compound	system	theory	remark	TS energy relative to separated reactants [eV]	ETS − EIS, with the adsorbed state as initial state (IS) [eV]
amorphous SiO2 with 4.1 OH per nm²	reaction O-H* + MoO2Cl2 → O-MoO2Cl* + HCl at a full inhibitor layer of (3-aminopropyl)triethoxysilane (bound by APTES + H* → SiC7H18NO2* + C2H6O; 1.4 per nm²), 1.45 nm² cell	r2SCAN+rVV10	not checked against measurements; an unconfirmed saddle; one patch of a glass that a learned potential made; the slab has a lower form	0.03	1.03